* AlAsO4 (I41md): HSE (remark: doubtful: it includes the strain energy of another functional's geometry) ΔH$_f$ -2.07 eV per atom [expt.: AlAsO4 (P3121): formation enthalpy -1431.1 kJ/mol (298.15 K)]
* Ca2CuO3 (Immm), -2% biaxial strain in the (100) plane: GGA-PBEsol average DOS within approximately ±0.2 eV of the Fermi level 0.112 states/eV per atom, strain energy 11.99 meV atom⁻¹, average in-plane normal stress (+ tensile, − compressive) -8.127 GPa
* Al$_2$NP (Pmc2$_1$): GGA-PBEsol average electron effective mass 0.24 m_e
* Zr2TiSSe5 (Cm), at 0.5 GPa: HSE06+D3(BJ) calculated E$_g$ 0.36 eV